gaseous Zn(tBu), name: (tert-butyl)zinc by ωB97X-D3(BJ) → charge on the Zn atom from Hirshfeld population analysis (HPA) 0.15 e, net charge on the tert-butyl ligand from Hirshfeld population analysis -0.15 e, spin population (Hirshfeld) of the zinc atom 0.63, Hirshfeld spin population on the tert-butyl ligand 0.38
gaseous ZnEt2(py)⁺, doublet, cation of: diethyl(pyridine)zinc by ωB97X-D3(BJ) → charge on the Zn atom from Hirshfeld population analysis (HPA) 0.53 e, least positive Hirshfeld charge on one ethyl ligand -0.09 e, most positive Hirshfeld charge on one ethyl ligand 0.17 e, Hirshfeld charge on the pyridine ligand 0.39 e, spin population (Hirshfeld) of the zinc atom 0.12, lowest Hirshfeld spin population on one ethyl ligand 0.15
gaseous ZnEt(SMe), name: ethyl(methanethiolato)zinc by ωB97X-D3(BJ) → charge on the Zn atom from Hirshfeld population analysis (HPA) 0.46 e, Hirshfeld charge on the ethyl group -0.21 e, Hirshfeld charge on the methanethiolato ligand -0.26 e
gaseous Zn(NEtMe), name: (ethylmethylamido)zinc by ωB97X-D3(BJ) → charge on the Zn atom from Hirshfeld population analysis (HPA) 0.27 e, Hirshfeld charge on the NEtMe ligand -0.27 e, spin population (Hirshfeld) of the zinc atom 0.86, Hirshfeld spin population on the NEtMe ligand 0.14